Computed values

With r2SCAN, we obtain for monoclinic Na2MgGeO4 (Pc) a powder d_eff of 0.28 pm/V, a maximum second-order NLO coefficient d for co-polarized fundamental and SH waves of 0.48 pm/V and a Miller δ of 0.070 pm/V. With r2SCAN, we obtain for tetragonal HfTi2Ni4Sb4 (I-42m) a powder d_eff of 50.5 pm/V, a maximum second-order NLO coefficient d for co-polarized fundamental and SH waves of 69.1 pm/V and a Miller δ of 0.008 pm/V.